Computed values

isolated neutral Ca–I atom pair, lowest electronic state found, classical scattering by the repulsive part of the potential, by centre-of-mass energy by scalar-relativistic r²SCAN (remark: not checked against measurements) -> momentum-transfer cross section (at 100 eV) 5.09 Å², momentum-transfer cross section (at 300 eV) 2.98 Å², momentum-transfer cross section (at 1000 eV) 1.47 Å², momentum-transfer cross section (at 3000 eV) 0.728 Å²
an isolated pair of neutral F and Mg atoms, lowest electronic state found, classical scattering by the repulsive part of the potential, by centre-of-mass energy by scalar-relativistic MP2 (remark: not checked against measurements) -> momentum-transfer cross section (at 100 eV) 2.11 Å², momentum-transfer cross section (at 300 eV) 1.02 Å², momentum-transfer cross section (at 1000 eV) 0.431 Å², momentum-transfer cross section (at 3000 eV) 0.169 Å²